C on O's site with added H near the interface of amorphous Al2O3 on bixbyite In2O3(001), 6.2 Å into the bixbyite In2O3 from interface 1 by HISS (remark: one site in one model; a metastable level in HSE06; includes a wider rearrangement of the stack; the same calculation in HSE06 missed its lab check) -> thermodynamic charge transition level ε(+3/+2) above the valence-band maximum of bixbyite In2O3 3.50 eV